Relaxed structures from a DFT study of Rh(EtCp)(chd) adsorbed on Rh(111) precovered with 5.7 NH per nm²

They can include metastable forms and reference structures, such as a clean host or a free molecule. Learned potentials proposed many of the starting structures, and made any amorphous part.

A slab (C13H26N9Rh101), relaxed in rev-vdW-DF2 with the first 50 atoms held:
149
Lattice="13.4753 0 0 -6.7377 11.67 0 0 0 27.5" pbc="T T F"
Rh 0 1.556 6
Rh 2.695 1.556 6
Rh 5.39 1.556 6
Rh 8.085 1.556 6
Rh 10.78 1.556 6
Rh -1.347 3.89 6
Rh 1.348 3.89 6
Rh 4.043 3.89 6
Rh 6.738 3.89 6
Rh 9.433 3.89 6
Rh -2.695 6.224 6
Rh 0 6.224 6
Rh 2.695 6.224 6
Rh 5.39 6.224 6
Rh 8.085 6.224 6
Rh -4.043 8.558 6
Rh -1.347 8.558 6
Rh 1.348 8.558 6
Rh 4.043 8.558 6
Rh 6.738 8.558 6
Rh -5.39 10.892 6
Rh -2.695 10.892 6
Rh 0 10.892 6
Rh 2.695 10.892 6
Rh 5.39 10.892 6
Rh 1.348 0.778 8.2
Rh 4.043 0.778 8.2
Rh 6.738 0.778 8.2
Rh 9.433 0.778 8.2
Rh 12.128 0.778 8.2
Rh 0 3.112 8.2
Rh 2.695 3.112 8.2
Rh 5.39 3.112 8.2
Rh 8.085 3.112 8.2
Rh 10.78 3.112 8.2
Rh -1.347 5.446 8.2
Rh 1.348 5.446 8.2
Rh 4.043 5.446 8.2
Rh 6.738 5.446 8.2
Rh 9.433 5.446 8.2
Rh -2.695 7.78 8.2
Rh 0 7.78 8.2
Rh 2.695 7.78 8.2
Rh 5.39 7.78 8.2
Rh 8.085 7.78 8.2
Rh -4.043 10.114 8.2
Rh -1.347 10.114 8.2
Rh 1.348 10.114 8.2
Rh 4.043 10.114 8.2
Rh 6.738 10.114 8.2
Rh -0.001 0.005 10.349
Rh 5.39 0.001 10.333
Rh 8.086 4.668 10.331
Rh 1.345 7.002 10.33
Rh 2.689 0.016 10.386
Rh 10.785 0.001 10.381
Rh 1.336 2.33 10.371
Rh 4.054 2.334 10.366
Rh 6.748 2.335 10.389
Rh 9.431 2.34 10.375
Rh 12.119 2.338 10.368
Rh -2.695 4.668 10.389
Rh 0.003 4.663 10.392
Rh 2.695 4.673 10.366
Rh 5.399 4.668 10.384
Rh -1.343 6.997 10.356
Rh 4.038 7.006 10.355
Rh 6.74 6.998 10.356
Rh 9.429 7.003 10.37
Rh -5.397 9.347 10.39
Rh -2.703 9.349 10.374
Rh -0.012 9.326 10.385
Rh 2.682 9.332 10.389
Rh 5.392 9.341 10.356
Rh 1.338 11.661 10.366
Rh 8.095 1.54 12.597
Rh 2.696 1.59 12.608
Rh 5.427 1.568 12.621
Rh 1.364 3.882 12.607
Rh 4.066 3.916 12.619
Rh 6.688 3.872 12.605
Rh 9.42 3.945 12.594
Rh -1.353 3.953 12.594
Rh -2.66 6.233 12.613
Rh 0.009 6.2 12.635
Rh 5.332 6.227 12.597
Rh 8.065 6.215 12.619
Rh 2.681 6.251 12.595
Rh -1.374 8.549 12.6
Rh 6.773 8.507 12.623
Rh -4.072 8.553 12.641
Rh 1.342 8.606 12.596
Rh 4.065 8.614 12.604
Rh -0.017 10.85 12.614
Rh -5.328 10.852 12.597
Rh -2.722 10.933 12.617
Rh 2.708 10.864 12.619
Rh 5.413 10.881 12.599
Rh -0.021 1.553 12.728
Rh 10.745 1.581 12.726
N 5.394 0.001 13.822
N 2.718 3.141 13.846
N 8.04 4.653 13.816
N 1.347 7.045 13.807
N -2.709 7.782 13.85
N 5.375 7.78 13.831
N 6.799 11.554 13.827
N 9.359 0.722 13.876
N -1.369 2.473 13.875
H 5.396 0.001 14.85
H 8.04 4.667 14.844
H 1.421 7.061 14.838
H 9.296 0.713 14.902
H -1.368 2.493 14.903
H 2.704 3.143 14.873
H -2.688 7.774 14.875
H 5.312 7.754 14.858
H 6.767 11.511 14.853
H 3.708 5.979 14.978
H 2.582 9.297 15.104
H 5.071 9.91 15.484
H 5.95 5.923 16.021
C 3.8 5.826 16.062
H 5.305 4.297 16.187
H 1.682 5.12 16.227
C 2.568 9.231 16.195
C 5.16 5.342 16.526
H 0.409 8.796 16.638
C 5.04 9.976 16.585
C 2.613 5.383 16.738
H 7.194 9.691 16.799
H 5.099 11.059 16.82
H 6.236 8.196 16.949
C 1.415 8.987 17.006
C 3.704 9.471 17.047
C 6.255 9.269 17.19
Rh 3.002 7.37 17.35
C 5.274 5.462 18.055
C 2.707 5.448 18.166
H 6.074 6.166 18.332
H 6.272 9.359 18.287
C 1.83 9.015 18.366
C 3.239 9.299 18.392
H 5.548 4.491 18.511
C 3.965 5.949 18.644
H 1.849 5.252 18.811
H 1.2 8.848 19.236
H 3.843 9.402 19.292
H 4.005 6.224 19.704

A slab (C13H26N9Rh101), relaxed in rev-vdW-DF2 with the first 50 atoms held:
149
Lattice="13.4753 0 0 -6.7377 11.67 0 0 0 27.5" pbc="T T F"
Rh 0 1.556 6
Rh 2.695 1.556 6
Rh 5.39 1.556 6
Rh 8.085 1.556 6
Rh 10.78 1.556 6
Rh -1.347 3.89 6
Rh 1.348 3.89 6
Rh 4.043 3.89 6
Rh 6.738 3.89 6
Rh 9.433 3.89 6
Rh -2.695 6.224 6
Rh 0 6.224 6
Rh 2.695 6.224 6
Rh 5.39 6.224 6
Rh 8.085 6.224 6
Rh -4.043 8.558 6
Rh -1.347 8.558 6
Rh 1.348 8.558 6
Rh 4.043 8.558 6
Rh 6.738 8.558 6
Rh -5.39 10.892 6
Rh -2.695 10.892 6
Rh 0 10.892 6
Rh 2.695 10.892 6
Rh 5.39 10.892 6
Rh 1.348 0.778 8.2
Rh 4.043 0.778 8.2
Rh 6.738 0.778 8.2
Rh 9.433 0.778 8.2
Rh 12.128 0.778 8.2
Rh 0 3.112 8.2
Rh 2.695 3.112 8.2
Rh 5.39 3.112 8.2
Rh 8.085 3.112 8.2
Rh 10.78 3.112 8.2
Rh -1.347 5.446 8.2
Rh 1.348 5.446 8.2
Rh 4.043 5.446 8.2
Rh 6.738 5.446 8.2
Rh 9.433 5.446 8.2
Rh -2.695 7.78 8.2
Rh 0 7.78 8.2
Rh 2.695 7.78 8.2
Rh 5.39 7.78 8.2
Rh 8.085 7.78 8.2
Rh -4.043 10.114 8.2
Rh -1.347 10.114 8.2
Rh 1.348 10.114 8.2
Rh 4.043 10.114 8.2
Rh 6.738 10.114 8.2
Rh 0 0 10.346
Rh 5.392 -0.001 10.339
Rh -1.348 2.337 10.342
Rh 8.084 4.664 10.349
Rh 1.341 7.004 10.326
Rh 1.35 11.667 10.347
Rh 2.688 0.012 10.391
Rh 10.787 0.009 10.391
Rh 1.334 2.325 10.373
Rh 4.044 2.333 10.359
Rh 6.745 2.319 10.37
Rh 9.441 2.338 10.381
Rh -2.685 4.676 10.393
Rh 0.008 4.666 10.383
Rh 2.692 4.674 10.361
Rh 5.391 4.665 10.373
Rh -4.047 7.007 10.362
Rh -1.347 7.002 10.391
Rh 4.04 7.003 10.358
Rh 6.742 7.002 10.366
Rh -2.697 9.347 10.362
Rh -0.003 9.345 10.422
Rh 2.681 9.331 10.386
Rh 5.391 9.338 10.356
Rh 8.077 9.344 10.387
Rh 6.674 3.867 12.535
Rh 2.695 1.587 12.607
Rh 5.407 1.579 12.607
Rh 8.106 1.605 12.607
Rh 10.765 1.591 12.581
Rh -1.309 3.922 12.597
Rh 1.361 3.876 12.611
Rh 4.061 3.918 12.618
Rh 9.391 3.879 12.593
Rh -0.001 6.183 12.625
Rh 2.689 6.236 12.598
Rh 5.38 6.19 12.606
Rh 8.057 6.186 12.626
Rh 1.35 8.545 12.583
Rh 6.779 8.498 12.617
Rh -4.07 8.595 12.637
Rh -1.371 8.551 12.58
Rh 4.075 8.583 12.61
Rh -5.353 10.855 12.596
Rh -2.72 10.924 12.603
Rh 2.754 10.853 12.595
Rh 5.382 10.879 12.619
Rh -0.016 1.537 12.75
Rh 0.013 10.867 12.748
Rh -2.691 6.213 12.785
N 8.225 0.049 13.816
N 5.304 0.051 13.839
N 12.038 2.419 13.846
N 2.719 3.139 13.844
N 1.339 7.001 13.815
N 5.396 7.749 13.832
N 6.778 11.534 13.844
N 9.328 5.361 13.872
N -2.701 7.895 13.873
H 8.257 0.077 14.844
H 1.409 7.028 14.847
H 5.272 0.115 14.864
H 11.975 2.414 14.872
H 2.707 3.155 14.871
H 9.261 5.356 14.896
H 5.348 7.73 14.859
H -2.708 7.942 14.899
H 6.755 11.492 14.871
H 3.672 5.958 15.002
H 2.549 9.245 15.068
H 5.015 9.841 15.562
H 1.573 5.092 16.122
C 3.7 5.795 16.088
H 5.85 5.881 16.173
C 2.476 9.193 16.157
H 5.191 4.261 16.293
H 0.293 8.782 16.495
C 5.028 5.304 16.628
C 2.473 5.35 16.689
C 4.936 9.911 16.66
C 1.282 8.966 16.913
H 4.998 10.993 16.893
H 7.071 9.597 16.98
H 6.085 8.114 17.085
C 3.572 9.426 17.062
Rh 2.832 7.333 17.335
C 6.108 9.188 17.324
C 2.482 5.407 18.121
C 5.051 5.414 18.162
C 1.632 8.996 18.291
C 3.042 9.266 18.383
H 6.073 9.281 18.421
H 5.835 6.114 18.491
H 5.295 4.44 18.628
H 1.586 5.21 18.712
C 3.711 5.901 18.676
H 0.96 8.841 19.131
H 3.603 9.366 19.31
H 3.688 6.17 19.738

A slab (C13H26N9Rh101), relaxed in rev-vdW-DF2 with the first 50 atoms held:
149
Lattice="13.4753 0 0 -6.7377 11.67 0 0 0 27.5" pbc="T T F"
Rh 0 1.556 6
Rh 2.695 1.556 6
Rh 5.39 1.556 6
Rh 8.085 1.556 6
Rh 10.78 1.556 6
Rh -1.347 3.89 6
Rh 1.348 3.89 6
Rh 4.043 3.89 6
Rh 6.738 3.89 6
Rh 9.433 3.89 6
Rh -2.695 6.224 6
Rh 0 6.224 6
Rh 2.695 6.224 6
Rh 5.39 6.224 6
Rh 8.085 6.224 6
Rh -4.043 8.558 6
Rh -1.347 8.558 6
Rh 1.348 8.558 6
Rh 4.043 8.558 6
Rh 6.738 8.558 6
Rh -5.39 10.892 6
Rh -2.695 10.892 6
Rh 0 10.892 6
Rh 2.695 10.892 6
Rh 5.39 10.892 6
Rh 1.348 0.778 8.2
Rh 4.043 0.778 8.2
Rh 6.738 0.778 8.2
Rh 9.433 0.778 8.2
Rh 12.128 0.778 8.2
Rh 0 3.112 8.2
Rh 2.695 3.112 8.2
Rh 5.39 3.112 8.2
Rh 8.085 3.112 8.2
Rh 10.78 3.112 8.2
Rh -1.347 5.446 8.2
Rh 1.348 5.446 8.2
Rh 4.043 5.446 8.2
Rh 6.738 5.446 8.2
Rh 9.433 5.446 8.2
Rh -2.695 7.78 8.2
Rh 0 7.78 8.2
Rh 2.695 7.78 8.2
Rh 5.39 7.78 8.2
Rh 8.085 7.78 8.2
Rh -4.043 10.114 8.2
Rh -1.347 10.114 8.2
Rh 1.348 10.114 8.2
Rh 4.043 10.114 8.2
Rh 6.738 10.114 8.2
Rh 0.001 0.001 10.334
Rh 2.684 0.006 10.385
Rh 5.389 0.008 10.369
Rh 8.086 -0.001 10.386
Rh 10.783 0 10.364
Rh 1.343 2.328 10.361
Rh 4.049 2.336 10.365
Rh 6.739 2.334 10.352
Rh 9.432 2.334 10.357
Rh 12.128 2.329 10.386
Rh -2.694 4.67 10.363
Rh -0.002 4.668 10.386
Rh 2.69 4.675 10.361
Rh 5.388 4.663 10.385
Rh 8.084 4.665 10.37
Rh -4.042 7.006 10.352
Rh -1.347 7.004 10.397
Rh 1.338 7.003 10.355
Rh 4.035 7.002 10.369
Rh 6.739 6.997 10.362
Rh -2.713 9.338 10.371
Rh 0.006 9.332 10.356
Rh 2.691 9.332 10.386
Rh 5.39 9.341 10.355
Rh 8.077 9.34 10.396
Rh 9.424 3.901 12.499
Rh -0.035 1.58 12.608
Rh 2.752 1.557 12.622
Rh 5.41 1.583 12.607
Rh 10.762 1.601 12.611
Rh 1.36 3.835 12.606
Rh -1.339 3.858 12.61
Rh 4.023 3.957 12.618
Rh 6.725 3.951 12.601
Rh 2.681 6.243 12.598
Rh 5.373 6.219 12.628
Rh 8.083 6.189 12.619
Rh 6.713 8.545 12.595
Rh -4.091 8.566 12.614
Rh -1.359 8.626 12.581
Rh 1.385 8.596 12.603
Rh 4.058 8.62 12.619
Rh -5.348 10.89 12.613
Rh -2.723 10.932 12.648
Rh -0.016 10.859 12.597
Rh 2.702 10.881 12.626
Rh 5.402 10.912 12.606
Rh 8.077 1.563 12.72
Rh -2.696 6.237 12.703
Rh 0.001 6.234 12.729
N 0.025 0.01 13.805
N 6.678 2.426 13.85
N 2.716 3.114 13.85
N 1.427 7.079 13.849
N 5.373 7.787 13.845
N -1.367 10.143 13.849
N 9.495 0.759 13.865
N -1.37 5.357 13.89
N 9.354 7.031 13.852
H -0.001 0.016 14.832
H 9.527 0.752 14.892
H 6.621 2.446 14.876
H 2.695 3.123 14.876
H -1.419 5.329 14.916
H 1.525 7.125 14.87
H 9.329 7.053 14.88
H 5.39 7.806 14.871
H -1.319 10.114 14.883
H 0.479 11.556 15.233
H -1.368 7.648 15.418
H -3.462 9.343 15.572
H 0.287 5.89 16.158
H 1.632 9.799 16.181
H 5.065 0.421 16.32
C -1.913 7.892 16.33
C 0.51 11.654 16.331
C -3.032 8.793 16.41
H 7.665 0.991 16.541
C 1.399 10.562 16.944
C -0.895 11.582 16.902
H 1.066 7.217 17.059
C 0.565 6.242 17.163
H 2.373 10.975 17.273
H 1.29 5.522 17.57
Rh -1.377 9.592 17.635
C -1.667 7.389 17.656
C -3.512 8.799 17.76
H -1.162 5.379 18.128
C -0.655 6.36 18.075
H -4.354 9.376 18.132
C 0.692 9.908 18.113
C -1.061 11.554 18.326
C -2.673 7.944 18.523
H 1.221 9.061 18.566
H 4.887 0.411 18.864
C -0.163 10.656 18.992
H -0.332 6.584 19.106
H -2.759 7.741 19.588
H -0.237 10.463 20.064

A slab (C13H26N9Rh101), relaxed in rev-vdW-DF2 with the first 50 atoms held:
149
Lattice="13.4753 0 0 -6.7377 11.67 0 0 0 27.5" pbc="T T F"
Rh 0 1.556 6
Rh 2.695 1.556 6
Rh 5.39 1.556 6
Rh 8.085 1.556 6
Rh 10.78 1.556 6
Rh -1.347 3.89 6
Rh 1.348 3.89 6
Rh 4.043 3.89 6
Rh 6.738 3.89 6
Rh 9.433 3.89 6
Rh -2.695 6.224 6
Rh 0 6.224 6
Rh 2.695 6.224 6
Rh 5.39 6.224 6
Rh 8.085 6.224 6
Rh -4.043 8.558 6
Rh -1.347 8.558 6
Rh 1.348 8.558 6
Rh 4.043 8.558 6
Rh 6.738 8.558 6
Rh -5.39 10.892 6
Rh -2.695 10.892 6
Rh 0 10.892 6
Rh 2.695 10.892 6
Rh 5.39 10.892 6
Rh 1.348 0.778 8.2
Rh 4.043 0.778 8.2
Rh 6.738 0.778 8.2
Rh 9.433 0.778 8.2
Rh 12.128 0.778 8.2
Rh 0 3.112 8.2
Rh 2.695 3.112 8.2
Rh 5.39 3.112 8.2
Rh 8.085 3.112 8.2
Rh 10.78 3.112 8.2
Rh -1.347 5.446 8.2
Rh 1.348 5.446 8.2
Rh 4.043 5.446 8.2
Rh 6.738 5.446 8.2
Rh 9.433 5.446 8.2
Rh -2.695 7.78 8.2
Rh 0 7.78 8.2
Rh 2.695 7.78 8.2
Rh 5.39 7.78 8.2
Rh 8.085 7.78 8.2
Rh -4.043 10.114 8.2
Rh -1.347 10.114 8.2
Rh 1.348 10.114 8.2
Rh 4.043 10.114 8.2
Rh 6.738 10.114 8.2
Rh 8.079 0.01 10.343
Rh 1.346 2.328 10.343
Rh 5.392 4.665 10.345
Rh -1.356 7.002 10.346
Rh -5.388 9.339 10.35
Rh 0.006 0 10.361
Rh 2.695 0.004 10.406
Rh 5.387 0.004 10.384
Rh 10.781 0.014 10.38
Rh -1.332 2.327 10.359
Rh 4.041 2.33 10.376
Rh 6.739 2.323 10.376
Rh 9.431 2.34 10.383
Rh -2.695 4.673 10.37
Rh -0.012 4.662 10.386
Rh 2.686 4.657 10.374
Rh 8.086 4.66 10.391
Rh -4.042 7.006 10.381
Rh 1.334 6.998 10.363
Rh 4.039 7.006 10.355
Rh 6.744 6.996 10.356
Rh -2.685 9.333 10.379
Rh 2.689 9.345 10.358
Rh 5.39 9.349 10.356
Rh -0.004 9.356 10.401
Rh 2.705 6.23 12.529
Rh 5.376 6.269 12.532
Rh 1.383 8.54 12.514
Rh 6.692 8.499 12.505
Rh 2.665 1.608 12.57
Rh 8.096 1.556 12.6
Rh 10.793 1.568 12.568
Rh -1.346 3.863 12.595
Rh 6.714 3.88 12.606
Rh 1.353 3.965 12.61
Rh 4.047 3.959 12.598
Rh 0.035 6.199 12.615
Rh 8.034 6.24 12.571
Rh -1.311 8.523 12.584
Rh -4.096 8.577 12.586
Rh 4.03 8.564 12.557
Rh 2.743 10.863 12.586
Rh 5.35 10.862 12.572
Rh 5.348 1.583 12.727
Rh -2.712 6.267 12.728
Rh -5.428 10.859 12.724
Rh -2.709 10.867 12.695
Rh 0.017 10.869 12.733
Rh 0.007 1.542 12.752
Rh 9.389 3.891 12.777
N 8.221 0.016 13.83
N 1.418 2.448 13.848
N 10.838 3.052 13.862
N 5.355 3.214 13.882
N 9.314 5.549 13.887
N -1.252 7.018 13.856
N -4.061 10.039 13.903
N 6.607 11.575 13.891
N -1.383 11.661 13.901
H 8.247 0.065 14.857
H 1.477 2.441 14.874
H 10.902 3.033 14.887
H 5.341 3.248 14.909
H 9.282 5.573 14.913
H -1.202 7.047 14.881
H 1.403 8.338 14.936
H -4.056 9.999 14.93
H 6.595 11.565 14.919
H -1.375 11.662 14.93
H 6.525 8.271 15.07
C 5.528 7.861 15.24
H 5.921 5.647 15.287
C 5.209 6.467 15.376
C 4.324 8.603 15.427
H 4.23 9.687 15.421
C 3.796 6.348 15.63
H 3.237 5.42 15.706
C 3.258 7.677 15.721
H 0.876 6.11 15.879
C 1.828 8.064 15.932
H 1.79 8.989 16.535
C 0.967 6.973 16.559
H -0.046 7.35 16.77
Rh 4.748 7.376 17.339
H 1.4 6.622 17.508
H 6.551 5.52 18.437
C 5.747 6.167 18.804
H 7.075 7.963 18.844
C 6.072 7.554 18.978
H 2.778 8.331 19.113
H 4.411 4.546 19.225
C 3.678 7.709 19.177
C 4.934 8.401 19.178
H 5.026 9.488 19.204
H 2.587 5.912 19.619
C 4.729 5.488 19.699
C 3.517 6.407 19.938
H 5.207 5.205 20.657
H 3.395 6.622 21.017

A slab (C13H26N9Rh101), relaxed in rev-vdW-DF2 with the first 50 atoms held:
149
Lattice="13.4753 0 0 -6.7377 11.67 0 0 0 27.5" pbc="T T F"
Rh 0 1.556 6
Rh 2.695 1.556 6
Rh 5.39 1.556 6
Rh 8.085 1.556 6
Rh 10.78 1.556 6
Rh -1.347 3.89 6
Rh 1.348 3.89 6
Rh 4.043 3.89 6
Rh 6.738 3.89 6
Rh 9.433 3.89 6
Rh -2.695 6.224 6
Rh 0 6.224 6
Rh 2.695 6.224 6
Rh 5.39 6.224 6
Rh 8.085 6.224 6
Rh -4.043 8.558 6
Rh -1.347 8.558 6
Rh 1.348 8.558 6
Rh 4.043 8.558 6
Rh 6.738 8.558 6
Rh -5.39 10.892 6
Rh -2.695 10.892 6
Rh 0 10.892 6
Rh 2.695 10.892 6
Rh 5.39 10.892 6
Rh 1.348 0.778 8.2
Rh 4.043 0.778 8.2
Rh 6.738 0.778 8.2
Rh 9.433 0.778 8.2
Rh 12.128 0.778 8.2
Rh 0 3.112 8.2
Rh 2.695 3.112 8.2
Rh 5.39 3.112 8.2
Rh 8.085 3.112 8.2
Rh 10.78 3.112 8.2
Rh -1.347 5.446 8.2
Rh 1.348 5.446 8.2
Rh 4.043 5.446 8.2
Rh 6.738 5.446 8.2
Rh 9.433 5.446 8.2
Rh -2.695 7.78 8.2
Rh 0 7.78 8.2
Rh 2.695 7.78 8.2
Rh 5.39 7.78 8.2
Rh 8.085 7.78 8.2
Rh -4.043 10.114 8.2
Rh -1.347 10.114 8.2
Rh 1.348 10.114 8.2
Rh 4.043 10.114 8.2
Rh 6.738 10.114 8.2
Rh 0 0.001 10.333
Rh 2.682 0.006 10.383
Rh 5.389 0.008 10.368
Rh 8.086 -0.001 10.386
Rh 10.783 0 10.365
Rh 1.342 2.328 10.361
Rh 4.049 2.337 10.365
Rh 6.739 2.334 10.351
Rh 9.431 2.334 10.357
Rh 12.128 2.329 10.387
Rh -2.694 4.671 10.363
Rh -0.002 4.669 10.386
Rh 2.689 4.675 10.362
Rh 5.387 4.663 10.385
Rh 8.084 4.665 10.37
Rh -4.041 7.006 10.351
Rh -1.347 7.005 10.398
Rh 1.338 7.003 10.355
Rh 4.035 7.002 10.37
Rh 6.739 6.997 10.362
Rh -2.713 9.338 10.37
Rh 0.006 9.332 10.357
Rh 2.691 9.332 10.387
Rh 5.389 9.341 10.355
Rh 8.077 9.341 10.396
Rh 9.423 3.902 12.499
Rh -0.036 1.58 12.608
Rh 2.751 1.558 12.621
Rh 5.409 1.583 12.606
Rh 10.761 1.602 12.612
Rh 1.359 3.835 12.605
Rh -1.34 3.86 12.61
Rh 4.023 3.957 12.617
Rh 6.724 3.953 12.6
Rh 2.68 6.243 12.599
Rh 5.372 6.219 12.627
Rh 8.081 6.19 12.618
Rh 6.712 8.546 12.594
Rh -4.092 8.567 12.61
Rh -1.359 8.626 12.584
Rh 1.384 8.593 12.607
Rh 4.058 8.62 12.619
Rh -5.349 10.891 12.612
Rh -2.724 10.933 12.642
Rh -0.016 10.86 12.598
Rh 2.7 10.881 12.627
Rh 5.401 10.912 12.606
Rh 8.076 1.564 12.721
Rh -2.697 6.239 12.708
Rh 0 6.235 12.729
N 0.024 0.01 13.806
N 6.677 2.429 13.848
N 2.716 3.114 13.849
N 5.372 7.788 13.845
N -1.371 10.148 13.846
N 9.492 0.759 13.867
N -1.369 5.359 13.892
N 9.35 7.035 13.851
N 1.426 7.074 13.854
H -0.003 0.017 14.832
H 9.524 0.752 14.893
H 6.618 2.453 14.873
H 2.695 3.124 14.875
H -1.406 5.322 14.917
H 1.522 7.117 14.876
H 9.319 7.068 14.878
H 5.391 7.806 14.87
H -1.345 10.134 14.882
H 0.476 11.545 15.256
H -1.677 7.852 15.433
H -3.735 9.601 15.495
H 4.987 0.572 16.057
H -0.012 6.261 16.219
C 7.138 0.07 16.339
C -2.232 8.14 16.325
C -3.335 9.066 16.358
H 7.573 1.077 16.502
H 1.465 9.849 16.474
C 5.679 0.094 16.762
C 1.178 10.684 17.137
H 0.752 7.509 17.227
C 0.229 6.541 17.256
H 2.125 11.099 17.536
H 0.92 5.781 17.649
Rh -1.693 9.861 17.603
C -2.024 7.666 17.665
C -3.845 9.11 17.695
H -4.683 9.712 18.036
H -1.536 5.648 18.125
C -1.031 6.632 18.116
C 5.366 0.196 18.158
C 0.327 10.154 18.272
C -3.036 8.261 18.498
H 4.546 0.792 18.562
H 0.771 9.333 18.848
C -0.585 11.001 18.989
H -0.756 6.837 19.164
H -3.148 8.086 19.566
H -0.778 10.905 20.059
